DFT (r2SCAN) gives Hf4RhZn (P4/mmm) a calculated E<sub>g</sub> of 0.00 eV.

DFT (r2SCAN) predicts that Sc<sub>3</sub>FeGe<sub>3</sub> (C2/m) has an electric field gradient V<sub>zz</sub> at Fe of -2.43 ×10²¹ V/m² and an electric field gradient asymmetry η at the iron nucleus of 0.77.